Computed values

- Te4Zr3 (R-3m): hybrid DFT (HSE06) (remark: doubtful: it includes the strain energy of another functional's geometry) formation energy -0.80 eV per atom
- ClCs2I3Zn (Immm): r²SCAN+D4 formation energy -1.56 eV per atom
- SrN6 (Fddd): TPSS (remark: doubtful: it includes the strain energy of another functional's geometry) formation energy -0.11 eV per atom; vs experiment: formation enthalpy = 8.8 kJ/mol (298 K)
- NNbTi (P31m): MACE-MPA-0 (machine-learned potential) formation energy -1.14 eV per atom
- CuFrNaPo2 (I-4m2): rev-vdW-DF2 (remark: doubtful: it includes the strain energy of another functional's geometry) formation energy -0.38 eV per atom
- MgCd2ZnO4 (R3m): DFT (LDA) (remark: doubtful: it includes the strain energy of another functional's geometry) formation energy -1.59 eV per atom
- Pt4GaSi (P4/mmm): MACE-MPA-0 (machine-learned potential) formation energy -0.63 eV per atom
- AuIn (P63/mmc): SevenNet-0 (machine-learned potential) formation energy -0.25 eV per atom; vs experiment: AuIn (phase not stated): formation enthalpy = -10.8 kcal/mol, or -0.234 eV/atom (298.15 K)
- Ge2PdRhY (I-4m2): PET-OMat-S (machine-learned potential) formation energy -0.82 eV per atom
- ordered PbS0.4Se0.6 (R3m): DFT (LDA) formation energy -0.31 eV per atom
- Lu3P2Se (Immm): PET-OMat-S (machine-learned potential) formation energy -1.69 eV per atom
- AgAuLaZn (R3m): mBEEF formation energy -0.49 eV per atom